Calculated properties

GeSi7 in C2/m, neutral Si interstitial (Si(i)), 48-atom cell | HSE06 | calculated E_gap (HOMO-LUMO) 0.000 eV
In5Ga2AsSb6 in Cm | r²SCAN | formation energy from the elements -0.23 eV per atom
YHfNi2Al4 in Amm2, neutral Al-on-Ni antisite (Al(Ni)) (next to 6 Al and 3 Hf), 32-atom cell | GAM | near-Fermi-level density of states (DOS, window half-width ≈ 0.4 eV) 0.436 states/eV per atom
Ca2Zn2SiGe in P-6m2, neutral missing Ge atom (v(Ge)), 24-atom cell, from the pure elements | r²SCAN | defect formation energy 2.53 eV
Si2Te in Cmcm, 2D slab, 2 layers | HLE17 | E_vac − E_CBM 4.83 eV
Ti2W in I4/mmm, (110) surface, 9.0 Å film | optB88-vdW | electron work function 4.72 eV
Ge2Sb2Se5 in P-3m1, 2D slab, 1 layer | r²SCAN | calculated minimum direct band gap 0.786 eV
orthorhombic bismuth manganese trioxide, (001) surface, 10.8 Å film | r²SCAN | surface energy per unit area 0.77 J/m2
TlSe-type InGaSe2 in I4/mcm | PBEsol+D3 (remark: doubtful: it includes the strain energy of another functional's geometry) | formation energy from the elements -0.51 eV per atom
Na3Ba3As2Bi in P-62m, (10-10) surface, 14.2 Å film | HSE06 | nearest-neighbor distance averaged over all atoms 3.130 Å | slab thickness between the outermost nuclei 13.23 Å | shortest interatomic distance 2.924 Å
Zr2Sn3S7Se3 in Cm | r2SCAN+D3(BJ) | atomic volume 24.0 Å^3/atom
MgWSe4 in P2/c | HSE06 (remark: doubtful: it includes the strain energy of another functional's geometry) | formation energy from the elements -0.45 eV per atom